Computed values

[hybrid DFT (HSE06)] MgO [Fm-3m], Ga on Mg's site next to Na on Mg's site, charge -1, spin 1/2, about C2v symmetry, nucleus: Mg with 6 O at 2.03 to 2.12 Å, 4.31 Å from the atom with the most spin, mean of 2 alike (remark: this charge is never the stable one): quadrupole coupling eQVzz/h of ²⁵Mg = -4.22 MHz, field-gradient asymmetry η = 0.00, net spin on the atom (in its Voronoi cell) = 0.009 electrons, net s spin on the atom (in its PAW sphere) = 0.003 electrons, net p spin on the atom (in its PAW sphere) = 0.002 electrons, net d spin on the atom (in its PAW sphere) = 0.001 electrons